First-principles data

The reaction Mo(NMe2)4 → Mo(NMe2)3* + NMe2* (Mo(NMe2)4 = tetrakis(dimethylamido)molybdenum) on bare tungsten(110) (1.13 nm² cell, gas at 10 Pa) was studied in transition-state theory on rev-vdW-DF2//r2SCAN+rVV10 (remark: this method missed its lab check on sticking probabilities; a higher saddle may lie on the way; a lower, reacted state exists; other bonds change too; the adsorbed molecule has a nearly broken bond), where its log10 of the net rate per site in s⁻¹, ignoring competing reactions (150 °C) equals 4.2, its log10 of the net rate per site in s⁻¹, ignoring competing reactions (250 °C) equals 4.1, its log10 of the net rate per site in s⁻¹, ignoring competing reactions (350 °C) equals 4.1 and its log10 of the net rate per site in s⁻¹, ignoring competing reactions (450 °C) equals 4.1. Within transition-state theory on optB88-vdW//r2SCAN+rVV10, the reaction Ge2H6 → GeH2(GeH3)* + H* on bare Ge(100), with buckled dimers (p(2×2)) (1.28 nm² cell, gas at 10 Pa) (remark: r2SCAN+rVV10 missed its lab check on sticking probabilities; a lower path may exist; the product can fall back, so it assumes a further step that takes 1 s; with estimated vibrations) is found to have a log10 of the net rate per site in s⁻¹, ignoring competing reactions (150 °C) of 2.2, a log10 of the net rate per site in s⁻¹, ignoring competing reactions (250 °C) of 1.5, a log10 of the net rate per site in s⁻¹, ignoring competing reactions (350 °C) of -0.4 and a log10 of the net rate per site in s⁻¹, ignoring competing reactions (450 °C) of -1.8. Within transition-state theory on optB88-vdW//r2SCAN+rVV10, the reaction CoCp2 → CoC5H5* + C5H5* (CoCp2 = bis(cyclopentadienyl)cobalt) on bare copper(111) (0.88 nm² cell, gas at 10 Pa) (remark: r2SCAN+rVV10 missed its lab check on sticking probabilities; a higher saddle may lie on the way; with estimated vibrations) is found to have a log10 of the net rate per site in s⁻¹, ignoring competing reactions (150 °C) of -7.6, a log10 of the net rate per site in s⁻¹, ignoring competing reactions (250 °C) of -6.3, a log10 of the net rate per site in s⁻¹, ignoring competing reactions (350 °C) of -5.7 and a log10 of the net rate per site in s⁻¹, ignoring competing reactions (450 °C) of -6.6. The reaction [O]* + Mo(CO)6 → [O]Mo(CO)5* + CO at a full inhibitor layer of butanoic acid (bound by nPrCOOH → C4H7O* + O* + ½ H2; 3.9 per nm²), less one molecule per cell, on bare molybdenum(110) (1.54 nm² cell, gas at 10 Pa) was studied in transition-state theory on r2SCAN+rVV10 (remark: not checked against measurements; from a constrained structure, not a true saddle; other bonds change too; with estimated vibrations), where its log10 of the net rate per site in s⁻¹, ignoring competing reactions (150 °C) equals -3.0, its log10 of the net rate per site in s⁻¹, ignoring competing reactions (250 °C) equals -3.1 and its log10 of the net rate per site in s⁻¹, ignoring competing reactions (350 °C) equals -3.2. The reaction BuSH → SBu* + H* (by S-H scission; BuSH = butanethiol) on aminated monoclinic HfO2(001), with 3.8 bridging NH2 and 3.8 bridging OH per nm² (1.06 nm² cell, gas at 10 Pa) was studied in transition-state theory on ωB97M-V//r2SCAN+rVV10 (remark: r2SCAN+rVV10 missed its lab check on sticking probabilities; the product can fall back, so it assumes a further step that takes 1 s; the slab has a lower form; with estimated vibrations), where its log10 of the net rate per site in s⁻¹, ignoring competing reactions (150 °C) equals -4.8, its log10 of the net rate per site in s⁻¹, ignoring competing reactions (250 °C) equals -6.6, its log10 of the net rate per site in s⁻¹, ignoring competing reactions (350 °C) equals -7.8 and its log10 of the net rate per site in s⁻¹, ignoring competing reactions (450 °C) equals -8.7. The reaction AcOH → OAc* + H* (by O-H scission, opening one of the surface's Si-N bonds; AcOH = acetic acid) on beta-Si3N4 (0001) with 6.0 OH and 6.0 NH groups per nm² (1.50 nm² cell, gas at 10 Pa) was studied in transition-state theory on rev-vdW-DF2//r2SCAN+rVV10 (remark: this method missed its lab check on sticking probabilities; a higher saddle may lie on the way; a lower path may exist; the product can fall back, so it assumes a further step that takes 1 s; the slab has a lower form; with estimated vibrations), where its log10 of the net rate per site in s⁻¹, ignoring competing reactions (150 °C) equals -24.0, its log10 of the net rate per site in s⁻¹, ignoring competing reactions (250 °C) equals -22.2, its log10 of the net rate per site in s⁻¹, ignoring competing reactions (350 °C) equals -20.9 and its log10 of the net rate per site in s⁻¹, ignoring competing reactions (450 °C) equals -19.9. The reaction C2H3O2* + H2O → AcOH + OH* at a full inhibitor layer of acetic acid (bound by AcOH + OH* → C2H3O2* + H2O; 5.6 per nm²) on model native oxide of Cu: Cu2O(100), bridging OH coverage 5.6 per nm² (1.43 nm² cell, gas at 10 Pa) was studied in transition-state theory on rev-vdW-DF2//r2SCAN+rVV10 (remark: r2SCAN+rVV10 missed its lab check on layers' densities and losses; the reference surface relaxed to a lower form; the top comes before the co-reactant splits), where its log10 of the net rate per site in s⁻¹, ignoring competing reactions (150 °C) equals -6.3, its log10 of the net rate per site in s⁻¹, ignoring competing reactions (250 °C) equals -5.1, its log10 of the net rate per site in s⁻¹, ignoring competing reactions (350 °C) equals -4.2 and its log10 of the net rate per site in s⁻¹, ignoring competing reactions (450 °C) equals -3.6. The reaction RuO4 → RuO4* (with its Ru=O added across a bond of the surface's Si, which opens) on dehydrated amorphous SiO2 with 1.4 free OH groups per nm² and strained, exposed Si atoms (1.45 nm² cell, gas at 10 Pa) was studied in transition-state theory on HSE06-D3(BJ)//r2SCAN+rVV10 (remark: r2SCAN+rVV10 missed its lab check on sticking probabilities; its electronic state is in doubt; no saddle was found; one patch of a glass that a learned potential made; the product can fall back, so it assumes a further step that takes 1 s; the slab has a lower form), where its log10 of the net rate per site in s⁻¹, ignoring competing reactions (150 °C) equals -3.1, its log10 of the net rate per site in s⁻¹, ignoring competing reactions (250 °C) equals -5.0, its log10 of the net rate per site in s⁻¹, ignoring competing reactions (350 °C) equals -6.3 and its log10 of the net rate per site in s⁻¹, ignoring competing reactions (450 °C) equals -7.2. Within transition-state theory on r2SCAN+rVV10, the reaction Hf(NMe2)4 → C8H23HfN4* + H* (by C-H scission; Hf(NMe2)4 = tetrakis(dimethylamido)hafnium) at a full inhibitor layer of aniline (bound by aniline → C6H6N* + H*; 4.5 per nm²) on clean C54-TiSi2(001) surface (1.57 nm² cell, gas at 10 Pa) (remark: not checked against measurements; a higher saddle may lie on the way; assumes that the H is carried off; the inhibitors move aside, over an unknown barrier; the slab has a lower form; with estimated vibrations) is found to have a log10 of the net rate per site in s⁻¹, ignoring competing reactions (150 °C) of -32.8, a log10 of the net rate per site in s⁻¹, ignoring competing reactions (250 °C) of -27.9 and a log10 of the net rate per site in s⁻¹, ignoring competing reactions (350 °C) of -24.6. Within transition-state theory on optB88-vdW//r2SCAN+rVV10, the reaction O-H* + MoO2Cl2 → O-MoO2Cl* + HCl at a full inhibitor layer of pivalic acid (bound by tBuCOOH + OH* → C5H9O2* + H2O; 3.6 per nm²), less one molecule per cell, on a-Al2O3 with a surface OH coverage of 7.2 per nm² (1.11 nm² cell, gas at 10 Pa) (remark: not checked against measurements; from a constrained structure, not a true saddle; one patch of a glass that a learned potential made; the slab has a lower form; the true top may be higher; with estimated vibrations) is found to have a log10 of the net rate per site in s⁻¹, ignoring competing reactions (250 °C) of 0.4, a log10 of the net rate per site in s⁻¹, ignoring competing reactions (400 °C) of 0.3 and a log10 of the net rate per site in s⁻¹, ignoring competing reactions (550 °C) of 0.2. The reaction [C5H13O2Si]* + Ru(tmm)(CO)3 → [C5H13O2Si]Ru(tmm)(CO)2* + CO (Ru(tmm)(CO)3 = tricarbonyl(trimethylenemethane)ruthenium) at a full inhibitor layer of trimethoxy(propyl)silane (bound by Si(nPr)(OMe)3 + H* → SiC5H13O2* + CH4O; 1.8 per nm²) on TiN(111) ending in a complete oxygen layer at the would-be nitrogen sites, with every third O atom bonded to H (1.62 nm² cell, gas at 10 Pa) was studied in transition-state theory on optB88-vdW//r2SCAN+rVV10 (remark: not checked against measurements; with estimated vibrations), where its log10 of the net rate per site in s⁻¹, ignoring competing reactions (150 °C) equals -15.4, its log10 of the net rate per site in s⁻¹, ignoring competing reactions (250 °C) equals -12.5 and its log10 of the net rate per site in s⁻¹, ignoring competing reactions (350 °C) equals -10.5. The reaction BuPO3H2 → O2P(OH)Bu* + H* (by O-H scission, opening one of the surface's Si-Si bonds; BuPO3H2 = butylphosphonic acid) on Si(100)-(2×1), with one H on each dimer atom (1.18 nm² cell, gas at 10 Pa) was studied in transition-state theory on r2SCAN+rVV10 (remark: this method missed its lab check on sticking probabilities; a lower path may exist; the product can fall back, so it assumes a further step that takes 1 s; with estimated vibrations), where its log10 of the net rate per site in s⁻¹, ignoring competing reactions (150 °C) equals -7.7, its log10 of the net rate per site in s⁻¹, ignoring competing reactions (250 °C) equals -6.8, its log10 of the net rate per site in s⁻¹, ignoring competing reactions (350 °C) equals -6.7 and its log10 of the net rate per site in s⁻¹, ignoring competing reactions (450 °C) equals -7.8. Within transition-state theory on rev-vdW-DF2//r2SCAN+rVV10, the reaction HfCp(OMe)3 → Hf(C5H5)(OMe)2* + OMe* (HfCp(OMe)3 = (cyclopentadienyl)trimethoxohafnium) on amorphous WO3 with 4.1 OH per nm² (a model of tungsten's native oxide) (1.46 nm² cell, gas at 10 Pa) (remark: this method missed its lab check on sticking probabilities; a lower path may exist; a structure isn't fully relaxed; one patch of a glass that a learned potential made; other bonds change too; the adsorbed molecule has a nearly broken bond; the product can fall back, so it assumes a further step that takes 1 s; with estimated vibrations) is found to have a log10 of the net rate per site in s⁻¹, ignoring competing reactions (150 °C) of -3.8, a log10 of the net rate per site in s⁻¹, ignoring competing reactions (250 °C) of -6.6, a log10 of the net rate per site in s⁻¹, ignoring competing reactions (350 °C) of -8.6 and a log10 of the net rate per site in s⁻¹, ignoring competing reactions (450 °C) of -10.0. The reaction Hf(OtBu)4 → Hf(OtBu)3* + OtBu* (Hf(OtBu)4 = tetrakis(tert-butoxo)hafnium) at a full inhibitor layer of aniline (bound by aniline → C6H6N* + ½ H2; 1.9 per nm²), less one molecule per cell, on bare ruthenium(0001) (1.57 nm² cell, gas at 10 Pa) was studied in transition-state theory on r2SCAN+rVV10 (remark: not checked against measurements; the product can fall back, so it assumes a further step that takes 1 s; with estimated vibrations), where its log10 of the net rate per site in s⁻¹, ignoring competing reactions (150 °C) equals 1.5, its log10 of the net rate per site in s⁻¹, ignoring competing reactions (250 °C) equals 1.1 and its log10 of the net rate per site in s⁻¹, ignoring competing reactions (350 °C) equals -1.7. The reaction O-[C3H9Si]* + Zr(NMe2)4 → O-Zr(NMe2)3* + [C3H9Si]NMe2 (Zr(NMe2)4 = tetrakis(dimethylamido)zirconium) at a full inhibitor layer of (dimethylamino)trimethylsilane (bound by SiMe3(NMe2) + H* → SiC3H9* + C2H7N; 3.0 per nm²), less one molecule per cell, on hydroxylated m-ZrO2(-111), bridging OH coverage 4.5 nm⁻² (1.33 nm² cell, gas at 10 Pa) was studied in transition-state theory on rev-vdW-DF2//r2SCAN+rVV10 (remark: not checked against measurements; from a constrained structure, not a true saddle; the top may be a constrained point on the way into the layer; with estimated vibrations), where its log10 of the net rate per site in s⁻¹, ignoring competing reactions (150 °C) equals -15.0, its log10 of the net rate per site in s⁻¹, ignoring competing reactions (250 °C) equals -13.3 and its log10 of the net rate per site in s⁻¹, ignoring competing reactions (350 °C) equals -12.2. Within transition-state theory on HSE06-D3(BJ)//r2SCAN+rVV10, the reaction SiMe3(NMe2) → SiMe3* + NMe2* (SiMe3(NMe2) = (dimethylamino)trimethylsilane) on amorphous MoO3 with 4.1 OH per nm² (a model of molybdenum's native oxide) (1.46 nm² cell, gas at 10 Pa) (remark: r2SCAN+rVV10 missed its lab check on sticking probabilities; a lower, reacted state exists; an electron probably moves on adsorption; one patch of a glass that a learned potential made; the adsorbed molecule is an ion; the product can fall back, so it assumes a further step that takes 1 s; with estimated vibrations) is found to have a log10 of the net rate per site in s⁻¹, ignoring competing reactions (150 °C) of -9.0, a log10 of the net rate per site in s⁻¹, ignoring competing reactions (250 °C) of -7.9, a log10 of the net rate per site in s⁻¹, ignoring competing reactions (350 °C) of -7.1 and a log10 of the net rate per site in s⁻¹, ignoring competing reactions (450 °C) of -7.4.